{"formula": "cubic Cs2LiAlCl6", "sg": "Fm-3m, cubic", "xc": "DFT (r2SCAN)", "density [g/cm³]": 3.30, "energy above competing phases [meV/atom]": 38, "cohesive energy [eV/atom]": 3.52}
{"formula": "trigonal YZnSnH", "sg": "P3m1, trigonal", "xc": "r²SCAN, averaged at 300 K", "mean hole mass [mₑ]": 0.14}